Simulation summary

- InAlAs2 in R3m, interstitial Al: r²SCAN+rVV10 with HSE06 band edges (remark: further charges may be stable) unpaired electrons (charge +3) 0.00, unpaired electrons (charge +2) 1, unpaired electrons (charge +1) 0.00
- C₈H₆Br₂Cl₂CuN₄ (001) in #14, terminated by H (out of NH), with C, N (out of NH), H, C, C, Cl, NBr, C, CuH₂, C, NBr, Cl, C, C, H, NH, C, C, NH and H beneath: r²SCAN+rVV10 tensile surface stress averaged over directions 0.0 N/m
- ilmenite-type CoMnO₃ (011̄2), O-terminated, with O and Co beneath: r²SCAN+U mean surface energy 1.43 J/m², empty surface states below conduction bottom 0.59 eV, mean tensile surface stress averaged over directions 1.5 N/m
- ScAlO₃ perovskite, V_Al: r²SCAN with HSE06 band edges unpaired electrons (charge +3) 0.00, unpaired electrons (charge +1) 0.00, unpaired electrons (charge -2) 1, unpaired electrons (charge -3) 0.00
- Cu2ZrF8 in I222, (001) surface, ending in Cu over 2 F: r²SCAN outer atoms move out from slab middle (Cu) -0.88 Å
- Bi2Si2O7 in C2/m, Si vacancy: r²SCAN with HSE06 band edges transition level above valence band (+1/-1) 0.66 eV, transition level below conduction band (+1/-1) 2.82 eV, transition level above valence band (-1/-2) 1.15 eV, transition level below conduction band (-1/-2) 2.33 eV, transition level above valence band (-2/-4) 1.55 eV, transition level below conduction band (-2/-4) 1.94 eV
- O7 Sr3 Zr2 (100) in #139, O7 Sr3 Zr2-terminated, with O7 Sr3 Zr2 beneath: r²SCAN filled surface states above valence top 0.34 eV, empty surface states below conduction bottom 0.18 eV, tensile surface stress averaged over directions 1.0 N/m
- Li4Ta3NbO12 in R3, Li vacancy, site 3a at 0 0 0.5: r²SCAN with HSE06 band edges transition level above valence band (0/-1) 0.94 eV, transition level below conduction band (0/-1) 4.24 eV
- Ni3 P2 (001) in #12, NiP-terminated, with Ni beneath: r²SCAN work function 5.21 eV
- Ca2 S5 Sb2 in #14, F_S, Wyckoff 4e, x = 0.5, y = 0.01, z = 0.65: r²SCAN+rVV10 with HSE06 band edges transition level above valence band (+1/-1) 1.11 eV, transition level below conduction band (+1/-1) 1.03 eV
- orthorhombic Lu₂Mo₃O₁₂, Mo_Lu, Δμ at the growth limit of lowest defect ΔHf: r²SCAN with HSE06 band edges formation energy with Fermi level in mid gap 0.23 eV
- β-SrCN2 in R-3m, P on N's site: r²SCAN with HSE06 band edges unpaired electrons (charge +1) 1, unpaired electrons (charge 0) 0.00